DFT results

Task: estimate the mBEEF result for ordered W₀.₃₇₅Mo₀.₆₂₅ [Im3̄m].
Answer: formation enthalpy 0.0 eV/atom

Task: estimate the HISS result for Ta3Pt4 [I4/mmm] (remark: without LO-TO splitting).
Answer: ω_max(Γ) 199 1/cm

Q: What does optPBE-vdW give for BaPdZnGa [Cm]?
A: The atomic volume is 25 A^3/atom.

Q: What does PET-OMat-S (machine-learned potential) give for TiTa₃Nb₂N₆ [R32]?
A: The formation enthalpy is -1.2 eV/atom.

Q: What does r2SCAN+rVV10 give for Ni₅Au [P4/mmm]?
A: The atomic volume is 12 A^3/atom.

Task: estimate the GGA-PBEsol result for TiNbGe₄ [F222].
Answer: formation enthalpy -0.5 eV/atom

Q: What does GGA-PBEsol give for NaLa₂TlTe₄ [P2/m]?
A: The lowest q = 0 optical phonon frequency ν_opt (minus sign if imaginary) is 34.51 1/cm.

Q: What does HSE06+D3 give for HfW₂O₈ [P3̄m1]?
A: The cell parameter a is 5.844 angstrom, the unit cell dimension c is 6.191 angstrom, the ρ is 6.115 g/cm^3 and the average nearest-neighbor distance ⟨dNN⟩ is 1.790 angstrom.

Task: estimate the GGA-PBEsol result for Ba₂TlInSb₂ [Cm].
Answer: bulk modulus 32 GPa

Q: What does GGA-PBEsol give for Ca₂Sc₂Si₂O [I4/mmm]?
A: The elastic tensor component C44 is 40.96 GPa, the VRH Poisson's ratio is 0.213, the longitudinal acoustic velocity (polycrystalline average) is 7.115 km/s, the transverse sound velocity vt of the polycrystalline aggregate is 4.298 km/s and the θD from the mean sound velocity is 521.6 K.

Task: estimate the GGA-PBEsol result for Pd₂B [Pnnm] (remark: without LO-TO splitting).
Answer: ω_max(Γ) 591 1/cm

Q: What does GGA-PBEsol give for Cs₂Rb₂BeAs₂ [R3̄m]?
A: The directional harmonic mean hole mass ⟨1/mh*⟩⁻¹ is 1.248 m₀, the Voigt–Reuss–Hill shear modulus is 5.90 GPa, the Young's modulus E in the Hill approximation is 15.63 GPa, the elastic tensor component C11 is 24.56 GPa, the elastic tensor component C12 is 10.39 GPa and the elastic tensor component C13 is 7.31 GPa.

Q: What does DFT-LDA give for Cd₄SnSSe₄ [R3m]?
A: The DOS near EF (about ±0.2 eV) is 0.107 states/eV per atom.

Task: estimate the HSE result for Ge₆SiC [R3m] (uniaxial strain ε = +0.5% along [0001]).
Answer: atomic volume 20 A^3/atom

In experiments on TeSbI (orthorhombic), the density is 5.96 g/cm³ (X-ray density).
Q: What does r2SCAN+D3(BJ) give for TeSbI [P3m1]?
A: The ρ is 5.711 g/cm^3, the average nearest-neighbor distance ⟨dNN⟩ is 3.054 angstrom, the cell parameter a is 4.263 angstrom, the unit cell dimension c is 6.950 angstrom and the mean Sb-site bond distance (CN = 6) is 3.095 angstrom.

Q: What does SevenNet-l3i5+D3(BJ) (machine-learned potential) give for KRbCaZn2Se4 [Cm]?
A: The bulk modulus is 27 GPa.